Q: What does r²SCAN give for the vacancy–S complex (V$_{C}$–S$_{C}$) in 4H-SiC (4H host, defect of charge 0 at the C site having 4 Si atoms between 1.88 and 1.90 Å away) (remark: such values missed their lab check; the frozen core may make Si's shifts 10 to 20% too large)?
A: The average initial-state Si 2p core-level shift (CLS, binding-energy scale) from pristine bulk for 2 atoms in the shell 2.2 Å from the defect center, lower in value of the shell's 2 environments is 0.52 eV, the initial-state Si 2p core-level shift (CLS, binding-energy scale) from pristine bulk for one atom in the shell 2.2 Å from the defect center, higher in value of the shell's 2 site classes is 0.60 eV, the Si 2p E$_{B}$(defective) − E$_{B}$(pristine) in the initial-state picture for an atom 2.4 Å from the defect centre is -0.36 eV, the initial-state Si 2p core-level binding-energy shift relative to the perfect crystal, averaged over 2 atoms 3.5 Å from the defect center is -0.47 eV and the Si 2p E$_{B}$(defective) − E$_{B}$(pristine) in the initial-state picture for an atom 4.7 Å from the defect centre is -0.62 eV.